Simulation summary

Calculations on BaPb2S3 in P-3m1 with GLLB-SC yield an electron effective mass of 0.30 mₑ. Calculations on TiSi3O8 in P3m1, trigonal ((10-10) biaxial strain, ε = +4.5%) with LDA (remark: doubtful) yield an electron effective mass of 5.23 mₑ. Calculations on calcium peroxide in I4/mmm, tetragonal with LDA yield an electron effective mass of 1.35 mₑ. With PBEsol, we obtain for Bi2TeO6 in Cmce, orthorhombic an electron effective mass of 0.45 mₑ. Calculations on Zn2SeTe in P3m1 with PBE yield an electron effective mass of 0.08 mₑ. Calculations on Ba2SnGeF12 in C2/m with optB86b-vdW yield an electron effective mass of 0.71 mₑ. Calculations on Bi2ScAlO6 in R3 with PBE+U yield an electron effective mass of 0.55 mₑ. With PBE, we obtain for Pb2BiTaO6 in Amm2, orthorhombic ((001) plane strained biaxially by +2.4%, remaining dimensions unchanged) (remark: doubtful) an electron effective mass of 0.54 mₑ. With r2SCAN+D3(BJ), we obtain for ordered WS0.75Se1.25 in P3m1, trigonal (under uniaxial strain of +2.25% in the [0001] direction, other dimensions fixed) an electron effective mass of 0.41 mₑ. With PBEsol, we obtain for ordered Sc0.5In0.25Al0.25N in I-4m2, tetragonal an electron effective mass of 0.45 mₑ. With r2SCAN+rVV10, we obtain for α-molybdenum ditelluride an electron effective mass of 0.51 mₑ. Calculations on LiGaC in F-43m, cubic with WC yield an electron effective mass of 0.30 mₑ. Calculations on AlPb2TaO6 in Pmm2 (on the lattice of ScPb2TaO6) with mBJ (remark: doubtful) yield an electron effective mass of 0.86 mₑ. With PBEsol+D3(BJ), we obtain for cesium strontium chloride in Cmcm, orthorhombic ((100) biaxial strain, ε = +1.5%) (remark: doubtful: it relaxed to a cell whose proportions differ from the given one's by over 8%) an electron effective mass of 0.67 mₑ. With r2SCAN+D3(BJ), we obtain for ordered YBiSe1.5Te1.5 in Cm, monoclinic an electron effective mass of 0.27 mₑ. Calculations on ZrSiO4 in I41/amd with PBE yield an electron effective mass of 3.10 mₑ. Calculations on RbLaO2 in R-3m, rhombohedral with LDA yield an electron effective mass of 0.65 mₑ. With PW91, we obtain for Rb4PtPdF12 in R-3m, rhombohedral (at a pressure of 6 GPa) an electron effective mass of 3.27 mₑ. Experimentally, unstrained SiC (α, P63mc) has an electron mass of 0.6 m_e (averaged effective mass). Calculations on 21R-silicon carbide ((11-20) biaxial strain, ε = +0.5%) with PBE+D3 (remark: doubtful) yield an electron effective mass of 0.52 mₑ. Calculations on InAl2N3 in Cmc21, orthorhombic (lattice parameters set to YAl2N3 values) with PBEsol yield an electron effective mass of 0.23 mₑ. Calculations on Ba2BiNbO6 in Pmm2, orthorhombic with PBEsol (remark: doubtful) yield an electron effective mass of 1.55 mₑ. Calculations on Ba3In2O6 in I4/mmm, tetragonal with PBE yield an electron effective mass of 0.30 mₑ. Calculations on ordered Hf0.5Zr0.25Ti0.25O2 in P2, monoclinic with PBE yield an electron effective mass of 0.97 mₑ. In experiments on GaP (F-43m), the electron mass is 0.25 m_e (n-type, cyclotron mass, B along [100], pulsed-field cyclotron resonance). With WC, we obtain for wurtzite gallium phosphide an electron effective mass of 0.18 mₑ. Calculations on ordered In0.5Ga0.5S0.5Te0.5 in Pmn21, orthorhombic (-1.5% uniaxial deformation along [100]) with PBEsol (remark: doubtful) yield an electron effective mass of 0.24 mₑ. With GLLB-SC, we obtain for lithium iodide in P63/mmc, hexagonal an electron effective mass of 0.31 mₑ. With PBEsol, we obtain for Mg2SnO3 in P-3m1, trigonal an electron effective mass of 0.44 mₑ. Calculations on ordered NaTa0.5Nb0.5O3 in P4/m, tetragonal with PBEsol yield an electron effective mass of 0.41 mₑ. Calculations on Rb2Au2I5Cl in Cm (-3% biaxial strain in the (100) plane, other dimensions held) with PBEsol (remark: doubtful: the gap is so narrow that the bands may be inverted) yield an electron effective mass of 0.08 mₑ. With PBE+rVV10L, we obtain for ordered Zr0.75Hf0.25O2 in P4/mmm, tetragonal (at a pressure of 3 GPa) an electron effective mass of 0.83 mₑ. With PBE, we obtain for CaLa2TiO6 in P21/c an electron effective mass of 1.75 mₑ. With r2SCAN, we obtain for a two-dimensional structure of SnPt2S2Te3Se (uniaxial strain of +2.4% parallel to the shortest primitive vector, no Poisson relaxation) an electron effective mass of 3.66 mₑ.